Compound & Space group & Case & Functional & Remark & Machine-learned force field (MLFF) energy of side-by-side NH₃ dissociation products at MLFF-optimized geometries [eV] \\
\hline
Mn2FeAl3 & P4/mmm & (103) surface & PET-MAD, on structures that it relaxed and DFT didn't & on (103), N next to Al and Mn, H to Fe & -0.77 \\